Simulation summary

Within r2SCAN meta-GGA, Cs2KCoF6 [No. 225] is found to have an atomic volume of 18 A^3/atom.
GaAlBAs2P [No. 1] (P1 ordered phase, 50% dissimilar pairs) was studied in DFT (PBEsol) (remark: doubtful: it relaxed to a cell whose proportions differ from the given one's by over 8%), where its energy relative to the C2 ordering equals -0.385 meV atom⁻¹.
Ni5Co2Sn [No. 139] was studied in PBEsol+SOC, where its DOS near E_F (about ±0.2 eV) equals 1.036 states/eV per atom, its maximum local spin moment equals 1.698 Bohr magnetons and its maximum absolute local orbital moment equals 0.086 Bohr magnetons.
Within r2SCAN meta-GGA, IrNi [Pm-3m] is found to have a ΔE_f of 0.1 eV atom⁻¹.